PBEsol predicts that Ga2In2N5Y (Imm2) (remark: without LO-TO splitting) has a maximum zone-center phonon frequency (no LO-TO splitting) of 634 1/cm.
PET-OMat-S (machine-learned potential) predicts that Al3LaPt4 (R-3m) (+0.75% (11-20) biaxial strain) (remark: without LO-TO splitting) has a maximum zone-center phonon frequency (no LO-TO splitting) of 329 1/cm.
HSE06 predicts that Al3Cu2Rh (P-3m1) (remark: without LO-TO splitting) has a maximum zone-center phonon frequency (no LO-TO splitting) of 310 1/cm.
SOGGA gives chalcopyrite AuInTe2 (remark: without LO-TO splitting) a maximum zone-center phonon frequency (no LO-TO splitting) of 168 1/cm.